DFT results

When Al$_{2}$PtNi in P4/mmm (fixed RhPtAl$_{2}$ cell) is calculated with vdW-DF2, the reflectance R at λ = 589 nm is 49.39 %, the 589 nm refractive index is 2.437, the extinction coefficient at 589 nm is 2.729, the 193 nm refractive index is 1.607 and the extinction coefficient at 193 nm is 2.167.
When NiCrMo$_{2}$N in P4/mmm (fixed Mo$_{2}$CrPtN cell) is calculated with DFT-LDA, the DOS near E$_{F}$ (about ±0.2 eV) is 1.100 states/eV per atom, the spin polarization around the Fermi energy is 2.02 % and the largest atomic spin magnetic moment is 0.463 μB.
When Zn$_{3}$Au in Pmm2 is calculated with DFT-LDA, the calculated band gap is 0.00 eV. When Zn3Au (primitive cubic, Pm-3n) is measured, the band gap is 0 eV (a metal, no gap).
We ran DFT (PBEsol) on LuCsCl$_{2}$Br$_{2}$ in R3m and found that its hole conductivity effective mass (directional harmonic mean) is 2.108 m₀.
We ran MACE-MPA-0 (machine-learned potential) on In2B3N5 in I-4m2 and found that its lowest zone-center optical phonon frequency (negative if imaginary) is 46.59 cm⁻¹.
We ran DFT-LDA on InAu$_{2}$Zr$_{3}$ in P4/mmm (+1% uniaxial deformation along [001]) and found that its volume is 19.3 A^3/atom.
When Bi$_{2}$MnBa$_{3}$O$_{9}$ in P$\bar{3}$m1 is calculated with CHGNet 0.3.0 (machine-learned potential) (remark: without LO-TO splitting), the ω$_{max}$(Γ) is 562 cm⁻¹.
We ran HSE06 hybrid DFT on WCdZnCaO$_{6}$ in R3 and found that its calculated direct band gap is 4.547 eV and its median of the optical transition energies is 9.313 eV.